ordered In1.5Al0.5O3 (R-3); a model fitted to full electron-phonon transport (PBEsol, on bands fitted to HSE06's); maximum n-type power factor (direction-averaged, from a model fitted to full matrix elements) 5.3 μW/(cm K²)
AgZn2GaSe4 (I-42m); a model fitted to full electron-phonon transport (PBEsol, on bands fitted to HSE06's); maximum n-type power factor (direction-averaged, from a model fitted to full matrix elements) 7.0 μW/(cm K²)
yttrium oxyselenide (P-3m1); a model fitted to full electron-phonon transport (PBEsol, on bands fitted to HSE06's); maximum n-type power factor (direction-averaged, from a model fitted to full matrix elements) 5.1 μW/(cm K²)
2H-tungsten disulfide (P6_3/mmc); a model fitted to full electron-phonon transport (PBEsol, on bands fitted to HSE06's, with spin-orbit coupling); maximum n-type power factor (direction-averaged, from a model fitted to full matrix elements) 43 μW/(cm K²)